DFT results

crystal; case; method; remark; segregation energy at the most stable site, relative to a substitutional site in bulk CoSi2 (negative = favorable segregation) [eV]
W substituting for Si at the coincidence interface of Si-terminated CoSi2(111) with Ta-terminated WC-type TaN(0001); one solute atom per 0.86 nm², matched at 7:12 surface cells, rotated by 10.9°, TaN strained by -2.2% and -2.2%; DFT-r2SCAN; "not checked against measurements; an idealized interface, with no sites tried inside the TaN; may depend strongly on the coverage; the solute relaxes over 1 Å off that site"; -0.14